We ran DFT (LDA) on cubic BaCuAs(001) [P213, cubic] (16.5 Å film) and found that its electron affinity is 2.54 eV.

When the (10-11) face of hexagonal CaO (burnt lime) [P63/mmc, hexagonal] (8.3 Å film) is calculated with DFT-r2SCAN, the electron affinity is 2.68 eV. Experimentally, CaO (Fm-3m) has an electron affinity of 0.8 eV (approximate).

We ran HSE06+D3(BJ) on a 2D form of trigonal InGeTe3 [P-31m, trigonal] (1 layer) and found that its electron affinity is 4.11 eV.

When a sheet of WSeTe [Pmmn] (2 layers) is calculated with rVV10, the electron affinity is 3.91 eV.

We ran DFT-HSE06 on the (100) surface of Ca2PtO4 [Pbam] (11.4 Å film) and found that its electron affinity is 3.57 eV.

When the (11-20) surface of YAgS2 [P3m1] (10.0 Å film) is calculated with HISS, the electron affinity is 2.34 eV.

When monoclinic YSeO3F(010) [P21/m, monoclinic] (7.0 Å film) is calculated with rev-vdW-DF2, the electron affinity is 2.48 eV.

We ran r²SCAN+rVV10 on the (010) surface of K2PbSn2Se4 [C2/m] (6.2 Å film) and found that its electron affinity is 3.21 eV.

We ran r²SCAN+SOC on the (010) surface of Sr2SbSnP [P21/m] (4.4 Å film) and found that its electron affinity is 3.28 eV.

We ran DFT-PBEsol on the (001) face of orthorhombic Mg2GeO4 (magnesium orthogermanate) [Fddd, orthorhombic] (13.5 Å film) and found that its electron affinity is 3.85 eV.

We ran DFT-r2SCAN on tetragonal barium dioxide(100) (15.1 Å film) and found that its electron affinity is 1.33 eV.

When β-Na2ThF6(10-10) (20.7 Å film) is calculated with DFT-HSE06, the electron affinity is 0.83 eV.

We ran PBEsol+D3 on rhombohedral Hg3ZnTe4(11-20) [R3m, rhombohedral] (9.1 Å film) and found that its electron affinity is 3.86 eV.

We ran rev-vdW-DF2 on orthorhombic IrAsTe(010) [Pca21, orthorhombic] (18.5 Å film) and found that its electron affinity is 4.67 eV.

When tetragonal Mg5Se4Te(100) [I-4m2, tetragonal] (8.6 Å film) is calculated with DFT-r2SCAN, the electron affinity is 3.10 eV.

When the (110) surface of CsRbAu2 [Amm2] (12.1 Å film) is calculated with DFT-HSE06, the electron affinity is 2.07 eV.